| compound | symmetry | system | functional | result |
|---|---|---|---|---|
| HfCd | P4mm | - | r2SCAN | magnetic moment 0.0 μB per atom |
| PtThTe | P4/nmm | - | r2SCAN+rVV10 | bulk modulus 87 GPa |
| Mg3Ni20B6 | Fm-3m | (111) surface, no spin | r2SCAN | surface energy 2.2 J/m² |
| Ba8Pd8O23 | P-1 | (001) surface | the study of adsorption in HSE06 (starting from r2SCAN's structures) | adsorption energy of H2O by HSE06 -0.90 eV |
| Zr30BeIn4CBi18 | #157 | - | LDA | shear modulus 64 GPa; Young's modulus 161 GPa |
| pyrochlore Lu2Pt2O7 | - | - | r2SCAN | density 11.05 g/cm³; energy above competing phases -129 meV/atom; cohesive energy 5.85 eV/atom |
| RaAg2GeSe4 | I-42m | - | r2SCAN | volume 28 Å³ per atom |
| BaMgTe2 | #62 | - | HSE06 | calculated least direct gap 2.40 eV; calculated band gap with spin-orbit coupling 2.19 eV |
| Be2SeS | #122 | - | evGW0 from r2SCAN | least direct gap by evGW0 4.61 eV |
| NaZr8TaC8Sb2 | P3m1 | - | r2SCAN | magnetic moment 0.0 μB per atom |
| CsRbTe2O2F10 | #1 | - | r2SCAN | formation energy -2.3 eV per atom |
| In2Se3 | #164 | - | r2SCAN+rVV10 | magnetic moment 0.0 μB per atom |